{"compound": "Zr6Co2Cu", "space_group": "I4/mcm", "method": "r2SCAN", "incompressibility [GPa]": 115}
{"compound": "Sm2CoCrO6", "space_group": "P21/c", "method": "r2SCAN", "average volume per atom [Å3/atom]": 11}
{"compound": "CaMnF5", "space_group": "C2/c", "method": "the learned potential PET-OMATPES (at r²SCAN+U+rVV10's structures)", "MLIP energy relative to the mixture or to the other trial [meV per atom]": 11, "residual pressure from a machine-learned potential at the DFT-optimized cell [GPa]": 0.9}
{"compound": "Rb2Eu2OTe2", "space_group": "I4/mmm", "method": "HSE06", "magnetic moment per atom [μB/atom]": 2.0}
{"compound": "RbBiCdF6", "space_group": "P-6", "method": "r2SCAN", "average volume per atom [Å3/atom]": 14}
{"compound": "LiCo(SO4)F (lithium cobalt fluorosulfate)", "space_group": "P-1", "method": "r²SCAN+U", "strain ε_max on complete Li removal [%]": 6.4}
{"compound": "RuRh7Ga8", "space_group": "Pm-3m", "method": "r2SCAN", "theoretical density [g/cm3]": 10.60, "E_coh [eV per atom]": 4.90, "total DOS at the Fermi energy [per eV per atom]": 0.221}
{"compound": "CaY3Mn4Si4", "space_group": "P4mm", "method": "r2SCAN", "magnetic moment per atom [μB/atom]": 0.0}
{"compound": "TiCl3 (titanous chloride)", "space_group": "C2/m", "method": "r²SCAN+U+rVV10", "theoretical density [g/cm3]": 2.71, "E_compound − E_competing phases [meV per atom]": 34, "measured": "TiCl3 (phase not stated): density = 2.6 g/cm³"}
{"compound": "Ca2FeNbO6", "space_group": "R3", "method": "PBE+U", "enthalpy of formation [eV per atom]": -2.9}
{"compound": "diopside (CaMgSi2O6)", "space_group": "C2/c", "method": "r2SCAN", "enthalpy of formation [eV per atom]": -3.2, "measured": "formation enthalpy = -3200.6 kJ/mol, or -3.3172 eV/atom (diopside, 298 K)"}
{"compound": "RbNa5O3", "space_group": "P3m1", "method": "PBE", "calculated minimum direct band gap [eV]": 0.90}